Computed values

Q: What does r²SCAN give for the (112) surface of orthorhombic CaNiIn4 in Cmcm?
A: The adsorption energy of whole NH3 in r2SCAN is -0.90 eV.